Relaxed structures from a DFT study of interstitial Si near the interface of SiO2 on Si3N4

They can include metastable forms and reference structures, such as a clean host or a free molecule. Learned potentials proposed many of the starting structures, and made any amorphous part.

A periodic cell (H22N162O150Si195), relaxed in HSE06:
529
Lattice="11.3 11.3 0 -11.3 11.3 0 0.0291 0.0511 25.4063" pbc="T T T"
O 6.306 10.141 0.13
O -4.989 10.152 0.135
Si -4.431 8.629 0.24
Si 6.872 8.622 0.24
N 1.802 6.476 0.347
Si -8.078 9.743 0.303
Si 3.222 9.729 0.297
O -0.806 10.591 0.332
O 10.499 10.591 0.326
N 1.799 17.784 0.341
O -2.281 5.896 0.362
N -0.574 7.871 0.438
O -2.302 17.223 0.374
N -0.575 19.177 0.437
Si -1.651 2.259 0.696
Si -1.661 13.561 0.7
O 5 5.922 0.797
N -7.101 8.381 0.807
N 4.198 8.369 0.81
O 4.994 17.231 0.795
N 1.682 9.272 0.869
O -0.212 14.261 0.948
N 1.684 20.581 0.874
O -0.203 2.958 0.953
Si 1.165 2.031 1.068
N 3.786 11.147 1.071
N -7.512 11.156 1.087
Si 1.156 13.336 1.067
Si -5.166 16.102 1.089
Si 6.128 16.111 1.086
N -2.987 3.103 1.285
Si 3.49 3.84 1.332
Si -5.781 10.92 1.28
Si 5.517 10.914 1.271
N -2.996 14.403 1.294
Si 3.486 15.14 1.317
Si -1.281 6.618 1.408
Si -1.285 17.928 1.415
N -5.022 12.346 1.624
N 6.28 12.342 1.604
O -8.733 13.851 1.685
O 2.563 13.853 1.677
N -6.202 14.819 1.731
N 5.095 14.822 1.717
N -4.669 7.969 1.824
N 6.635 7.968 1.83
N -2.027 12.184 1.841
N 9.277 12.182 1.83
Si -0.674 11.136 1.888
Si 10.631 11.136 1.884
N -0.082 5.518 2.003
Si 1.537 6.143 1.969
N -0.088 16.821 2
Si 1.532 17.448 1.962
Si -3.517 12.907 2.082
Si 7.786 12.904 2.066
N 0.692 0.887 2.217
N 0.677 12.196 2.221
N 2.726 4.973 2.34
N 2.72 16.274 2.32
N -4.181 5.291 2.427
Si -6.26 8.429 2.369
Si 5.04 8.423 2.372
N -4.184 16.589 2.435
Si 1.311 9.201 2.566
Si 1.317 20.507 2.572
Si -5.77 13.464 2.729
Si 5.529 13.462 2.704
Si -3.254 3.901 2.793
N -6.082 10.067 2.795
N 5.208 10.064 2.789
Si -3.258 15.201 2.803
Si -3.894 6.933 2.946
N -2.14 7.118 2.89
H -1.019 9.06 2.935
N -0.309 9.778 2.855
Si -7.529 11.031 2.883
Si 3.759 11.028 2.863
N -2.143 18.405 2.908
H -1.013 20.363 2.949
N -0.305 21.082 2.854
Si -3.897 18.229 2.955
N 1.489 7.554 3.074
N 1.485 18.857 3.069
N -4.213 13.854 3.419
N 7.083 13.853 3.398
Si -0.311 15.928 3.45
Si -0.307 4.627 3.453
H 3.639 6.894 3.476
N -8.9 10.192 3.51
N 2.385 10.2 3.495
H 3.635 18.203 3.478
N -6.978 12.573 3.639
N 4.311 12.573 3.602
N 0.887 3.432 3.742
N -1.798 3.862 3.727
N -6.886 7.506 3.687
N 4.419 7.495 3.692
N 0.884 14.735 3.731
N -1.801 15.156 3.728
Si 0.726 1.699 3.828
Si 0.709 13.007 3.83
Si 2.388 15.549 3.828
Si 2.391 4.247 3.851
H -1.553 1.883 4.103
H -1.575 13.162 4.101
N -0.817 1.283 4.439
Si -1.632 6.733 4.525
N -0.827 12.6 4.474
Si -1.635 18.005 4.543
N -0.128 6.008 4.638
N -4.458 7.396 4.568
N 6.841 7.367 4.585
N -0.121 17.302 4.638
N 2.427 5.675 4.731
Si 1.355 6.926 4.718
N 2.432 16.978 4.704
Si 1.361 18.229 4.713
N -9.323 12.448 4.902
N 1.97 12.455 4.888
N 3.44 3.532 4.997
N 3.45 14.836 4.963
N -2.847 5.572 5.107
Si -9.384 10.723 5.098
Si 1.9 10.731 5.084
Si -7.76 13.169 5.112
Si 3.536 13.173 5.066
N -2.843 16.839 5.143
Si -6.038 7.228 5.15
Si 5.257 7.207 5.162
H -3.896 13.76 5.248
H 7.464 13.752 5.164
Si -2.251 4.036 5.443
Si -2.252 15.297 5.447
N 0.337 10.44 5.679
N 0.351 21.714 5.667
N -2.023 7.803 5.834
Si -1.007 11.635 5.813
Si 10.305 11.602 5.765
N -2.023 19.064 5.849
Si -3.499 6.868 5.91
N 8.109 14.002 5.923
Si 3.335 16.301 5.925
Si -3.503 18.138 5.932
Si 3.315 4.995 5.963
N 4.876 5.669 6.031
N -3.228 14.005 5.986
N 4.889 16.983 5.996
N 1.862 7.707 6.204
N 3.089 10.144 6.204
N -8.205 10.154 6.241
H 5.612 10.694 6.168
N 8.952 10.66 6.248
N 1.891 19.004 6.195
N -2.363 10.705 6.315
H -0.367 16.207 6.295
H -0.453 5.029 6.376
N -6.207 8.291 6.548
N 5.077 8.288 6.547
H -5.725 10.687 6.46
N -1.119 4.317 6.65
N 4.224 12.826 6.617
N -1.042 15.51 6.586
N -7.107 12.847 6.694
Si -7.917 8.531 6.789
Si 3.365 8.528 6.781
Si 4.38 11.112 6.829
Si -1.989 9.097 6.899
Si -1.986 20.371 6.884
Si -7.008 11.144 6.987
N -0.563 0.847 7.306
N 2.31 16.469 7.33
N 2.279 5.175 7.367
N -4.277 6.57 7.384
Si 0.378 10.644 7.383
N -0.548 12.152 7.364
Si -5.497 16.573 7.444
Si 5.82 16.583 7.401
N -4.295 17.859 7.404
Si 0.366 21.941 7.372
Si 7.5 13.784 7.503
Si -3.801 13.792 7.59
N 6.101 14.855 7.574
Si 1.833 6.8 7.733
N 7.707 9.16 7.723
Si 8.018 10.888 7.713
N -5.215 14.846 7.678
Si 1.865 18.093 7.72
N -3.578 9.168 7.764
Si -3.285 10.901 7.806
N 6.834 12.15 7.824
Si -4.951 8.147 7.854
Si 6.334 8.143 7.852
N -0.518 9.291 7.946
N -0.531 20.587 7.936
N -4.472 12.177 7.968
Si 4.726 13.847 7.996
N -9.666 11.512 8.145
N 1.654 11.506 8.146
Si -6.618 13.861 8.106
Si -1.045 3.799 8.238
Si -1.003 15.095 8.203
N 0.584 3.158 8.271
N 3.178 7.689 8.306
N 0.633 14.456 8.291
N 3.2 18.987 8.311
Si 0.529 1.494 8.409
Si 0.56 12.797 8.446
N -2.368 2.714 8.49
N 4.33 10.786 8.543
N -2.314 14.005 8.525
Si 1.95 4.073 8.626
Si 2.015 15.37 8.593
N -7.084 10.857 8.712
N 3.329 14.389 8.827
N 4.942 16.842 8.828
N 4.907 5.545 8.856
N 0.585 6.968 8.93
N -8.041 14.398 8.886
N 0.617 18.263 8.901
Si 5.722 11.652 9.141
N 8.874 11.167 9.176
Si 0.272 8.623 9.294
Si 2.732 10.883 9.301
N -2.379 11.15 9.255
Si -5.638 11.687 9.257
Si 0.253 19.9 9.277
Si -6.973 7.009 9.428
Si 4.301 7.021 9.435
Si -8.709 10.973 9.439
N -1.094 16.275 9.449
N -5.663 8.151 9.465
N 5.617 8.153 9.464
N -1.089 4.871 9.575
Si -1.856 12.754 9.637
Si 9.403 12.762 9.575
N 5.204 13.165 9.587
H -6.022 16.292 9.619
H 5.321 16.282 9.582
N -6.221 13.171 9.728
N 1.76 9.531 9.829
N 1.696 20.846 9.86
N -0.219 1.269 9.965
H -1.957 4.886 10.088
N 1.685 4.852 10.148
N -0.142 12.622 10.082
H -1.832 16.047 10.101
N 1.772 16.185 10.089
Si 0.268 17.046 10.146
Si 0.227 5.766 10.187
N -4.841 10.657 10.312
N 6.462 10.658 10.277
Si 3.715 13.589 10.33
Si -7.761 13.605 10.424
N 2.739 12.154 10.517
Si -3.268 11.206 10.715
Si 8.046 11.177 10.666
N -8.906 12.292 10.677
Si 5.855 9.156 10.839
N -0.355 8.748 10.889
Si -5.445 9.146 10.85
N -0.401 19.968 10.86
N 3.848 6.507 11.025
H -2.487 7.152 10.974
N -2.938 12.918 10.958
N 8.432 12.874 10.967
N 3.895 17.777 11.019
H -2.514 18.33 11.005
Si 2.893 5.046 11.336
Si 1.193 12.225 11.333
Si 2.958 16.305 11.306
Si 0.631 0.849 11.369
Si 1.226 9.255 11.441
Si 1.162 20.495 11.45
Si 0.017 14.143 11.605
Si -1.325 7.616 11.746
N 3.707 14.746 11.652
N -7.698 14.795 11.713
Si -1.335 18.819 11.729
N -0.156 6.304 11.815
N -0.127 17.545 11.784
O 7.031 8.749 11.912
O -4.274 8.78 11.949
N -6.856 9.148 11.905
N 4.455 9.194 11.916
N 1.063 10.74 12.229
N 8.686 10.757 12.226
Si -7.548 7.61 12.301
Si 3.758 7.649 12.313
N -10.4 10.656 12.261
N -2.716 10.874 12.327
N 2.039 8.041 12.401
N 2.027 19.29 12.386
Si 9.064 12.468 12.482
N -0.534 1.584 12.591
Si -2.509 12.616 12.572
O 2.235 16.684 12.727
O 2.195 5.444 12.761
N -0.974 13.235 12.828
Si 1.129 6.653 12.913
Si 1.145 17.878 12.895
Si 7.424 9.932 12.997
Si -3.953 9.98 13.043
N 6.075 11.061 13.033
O -5.746 15.983 12.976
O 5.56 16.015 12.953
N -5.335 11.053 13.063
N -1.736 8.222 13.299
Si -6.773 10.19 13.328
Si 4.587 10.261 13.328
Si 4.486 14.803 13.251
Si -6.899 14.851 13.283
N -1.706 19.432 13.288
H -1.173 9.032 13.532
O -8.122 11.052 13.539
H -1.127 20.235 13.507
O 3.254 11.165 13.606
O 5.385 13.53 13.62
N -6.674 7.028 13.746
N 4.645 7.045 13.742
O 8.022 12.945 13.657
O -3.587 13.071 13.703
O -6.199 13.464 13.654
Si -9.684 10.703 13.802
Si 1.669 10.804 13.811
Si -5.315 5.95 13.909
O -3.876 6.755 13.87
Si -5.317 17.236 13.913
O -3.871 18.021 13.855
Si -5.038 12.438 14.015
Si 6.499 12.438 13.959
Si 0.077 1.867 14.138
O 1.138 3.071 14.206
Si -0.09 13.218 14.245
O 1.025 14.392 14.265
O 0.789 6.923 14.486
Si -2.935 7.958 14.499
O 0.804 18.12 14.476
Si -2.904 19.199 14.488
O 3.499 3.83 14.646
N 7.564 9.411 14.639
O -10.43 11.843 14.631
O 0.741 11.868 14.563
O 3.495 14.97 14.576
N -3.81 9.442 14.675
O 1.452 9.471 14.67
O 1.386 20.676 14.662
N -6.528 9.505 14.917
N 4.846 9.54 14.894
O -1.088 2.149 15.199
Si -6.843 7.876 15.24
Si 4.494 7.916 15.23
O -5.113 5.161 15.32
O -5.118 16.466 15.333
Si 2.173 3.307 15.442
Si 1.489 8.056 15.432
O -1.135 13.478 15.415
Si 2.154 14.547 15.427
Si 1.462 19.269 15.436
O -5.071 11.802 15.519
O 6.406 11.81 15.466
Si 6.288 10.171 15.625
Si -5.106 10.159 15.665
O 3.009 7.657 15.783
O 2.982 18.882 15.798
O -2.223 7.758 15.934
O -2.202 18.977 15.926
O 2.343 13.111 16.22
O -5.738 7.375 16.34
O 5.578 7.391 16.34
O -8.931 13.184 16.253
O 1.451 4.369 16.474
O 1.477 15.6 16.515
Si -5.007 5.964 16.714
Si -5.018 17.267 16.726
Si -1.1 1.978 16.798
O -0.855 5.804 16.851
O 0.793 8.243 16.869
O -0.876 16.991 16.866
O 0.785 19.492 16.879
Si -1.086 13.241 16.989
Si -2.051 6.814 17.232
O 6.159 9.952 17.239
O 8.718 12.817 17.167
Si -2.041 18.046 17.237
O 0.049 0.964 17.278
O -3.526 6.129 17.345
O -5.197 9.937 17.281
O -2.574 12.762 17.3
Si 0.138 4.665 17.417
Si -9.648 12.182 17.369
O 0.071 12.198 17.372
Si 1.677 12.16 17.404
O -3.538 17.409 17.37
O -0.793 3.364 17.53
O 1.972 10.545 17.5
O -9.376 10.555 17.457
Si 0.171 15.916 17.473
O -0.713 14.599 17.748
O -5.885 16.405 17.74
O 5.446 16.397 17.737
Si 1.2 9.23 18.101
Si 1.193 20.523 18.082
O -6.662 14.064 18.379
O 4.69 14.067 18.383
O -1.695 7.546 18.647
Si 5.831 10.749 18.618
Si -3.396 13.066 18.636
Si 7.957 13.072 18.556
O -4.078 14.531 18.6
O 7.272 14.539 18.595
O -1.658 18.793 18.639
O -0.216 9.689 18.743
Si -5.514 10.738 18.661
O 6.821 11.986 18.729
O -9.072 12.838 18.736
O 2.276 12.861 18.733
Si -5.551 15.191 18.734
Si 5.797 15.195 18.738
O -0.227 20.974 18.722
O -6.972 11.423 18.791
O 4.376 11.439 18.767
O -4.535 11.984 18.791
O 0.529 5.078 18.913
O 0.587 16.443 18.928
Si -7.511 12.914 19.141
Si 3.836 12.922 19.141
O 2.071 8.367 19.185
O 2.075 19.684 19.184
Si -1.353 8.863 19.548
Si -1.338 20.12 19.535
O 9.036 12.788 19.715
O -2.758 9.616 19.791
O 8.547 9.553 19.771
O -2.329 12.824 19.809
O 6.027 9.813 19.931
O -5.292 9.812 19.977
O 3.818 6.554 20.22
O -5.6 15.907 20.173
O 5.735 15.923 20.171
O 3.834 17.868 20.212
Si 0.71 4.957 20.508
Si 2.483 7.454 20.478
Si 0.734 16.275 20.525
Si 2.499 18.77 20.479
O 1.819 3.802 20.723
O -7.408 13.394 20.677
O 3.919 13.399 20.68
O 1.832 15.104 20.729
O 1.293 6.425 20.926
Si -3.947 9.839 20.886
Si 7.361 9.82 20.855
O 1.322 17.738 20.96
O -0.709 20.029 21.043
Si 4.817 5.6 21.088
O -0.726 8.75 21.054
Si 4.835 16.911 21.078
Si 8.958 12.269 21.244
O -0.667 4.53 21.304
Si -2.371 12.286 21.327
O -0.651 15.838 21.31
Si 3.111 3.233 21.511
O 7.658 11.301 21.495
Si 3.129 14.537 21.509
O -3.666 11.307 21.566
O 10.229 11.342 21.599
O -1.089 11.361 21.648
O 2.855 8.449 21.711
O 2.875 19.766 21.712
O 3.97 4.531 21.968
O -5.507 6.522 21.981
O 5.784 6.512 21.982
O -4.02 8.687 22.018
O 7.259 8.688 22.007
O 8.955 13.68 22.044
O 3.989 15.838 21.954
Si -0.479 9.951 22.146
O -2.354 13.698 22.125
Si -0.47 21.24 22.127
O 1.101 10.254 22.363
O 1.106 21.555 22.353
Si -1.273 3.53 22.469
Si -1.257 14.848 22.489
O -8.657 13.752 22.817
O 2.664 13.76 22.821
Si -4.489 7.385 22.879
Si 6.803 7.383 22.874
O -0.025 2.675 23.011
Si -9.116 9.213 22.958
Si 2.174 9.201 22.958
O -0.008 13.979 23.006
O -3.211 6.47 23.282
O -3.216 17.769 23.276
O -1.171 9.448 23.51
O -1.169 20.755 23.496
Si 1.397 2.936 23.689
O -1.987 4.306 23.699
Si 1.412 14.242 23.687
O -1.947 15.641 23.725
O 1.448 4.613 23.76
O 1.27 8.141 23.791
O 1.452 15.92 23.751
O 1.276 19.456 23.793
O 3.677 6.54 24.012
O 3.677 17.851 24.008
O -8.086 9.84 24.056
O 3.213 9.82 24.052
Si -2.969 5.354 24.443
N -5.187 7.784 24.393
N 6.113 7.775 24.394
Si -2.965 16.667 24.449
Si 2.54 5.5 24.585
Si 2.54 16.811 24.579
H -1.736 1.821 24.733
H -1.75 13.12 24.738
O 1.504 1.885 24.917
O 1.504 13.191 24.916
O -4.381 4.769 25.027
O -4.374 16.066 25.028
Si -6.595 7.172 25.136
Si 4.706 7.161 25.138
Si -1.34 9.267 25.099
Si -1.339 20.572 25.087
O 3.356 4.236 25.19
O 3.357 15.542 25.176
Si 1.078 7.992 25.383
O -2.856 8.88 25.364
O 8.444 8.885 25.353
Si 1.079 19.303 25.384
